Simulation summary

Formula & Space group & System & Functional & Remark & Highest optical phonon frequency at Γ [cm-1] \\
\hline
rock-salt TiC & - & -1% [111] uniaxial strain & PBEsol & without LO-TO splitting & 551 \\
K$_{2}$AlInTe$_{4}$ & I$\bar{4}$2m & - & SevenNet-0 (machine-learned potential) & without LO-TO splitting & 269 \\
Rb$_{2}$TiCl$_{4}$Br$_{2}$ & I4/mmm & (001) in-plane biaxial strain of +1.6% & HSE06 & without LO-TO splitting & 334 \\
BaInPdCd & R3m & - & HSE06 & without LO-TO splitting & 147 \\